DFT results

* ordered Cd<sub>0.5</sub>Mg<sub>0.25</sub>Hg<sub>0.25</sub>S<sub>0.5</sub>Se<sub>0.5</sub> (Pm, #6): HSE03 (remark: doubtful: it includes the strain energy of another functional's geometry) mixing enthalpy with respect to P3m1 CdMgSSe and P3m1 CdHgSSe 0.691 meV atom⁻¹
* ordered Cd<sub>0.5</sub>Mg<sub>0.125</sub>Hg<sub>0.375</sub>S<sub>0.5</sub>Se<sub>0.5</sub> (P3m1, #156): PBE (remark: doubtful: it includes the strain energy of another functional's geometry) mixing enthalpy with respect to P3m1 CdMgSSe and P3m1 CdHgSSe 3.419 meV atom⁻¹